Ge₂SiC (P4̄m2), [001] axis strained uniaxially by -1% by PBE+D3 → atomic volume 16.7 A^3/atom
B1 columbium carbide by LDA → c44 185.7 GPa, Poisson's ratio (Voigt–Reuss–Hill average) 0.221, polycrystalline longitudinal sound velocity 8.922 km s⁻¹, polycrystalline shear wave velocity 5.339 km s⁻¹, θ_D from elastic constants 794.9 K; vs expt.: C44 150 GPa (rock salt, single crystal), Poisson's ratio 0.21 (fcc), Debye temperature 637 K (NaCl type, 298 K, diffraction, X-ray Debye-Waller factors)